crystal	space group	case	functional	remark	result
Sr2HfSnO6	P4/mmm	-	HSE06@PBE	-	theoretical energy band gap 4.03 eV
niobium(V) oxide	Pmmn	-	PBE+D2	doubtful: it includes the strain energy of another functional's geometry	total energy with respect to the I4/mmm structure -164.2 meV/atom
spinel LiCr2O4	-	-	PBEsol	doubtful	spin polarization P close to the Fermi level 98.68 %
GeSi2O6	C2	under uniaxial strain of +1% in the [010] direction	LDA	-	theoretical smallest direct gap 5.371 eV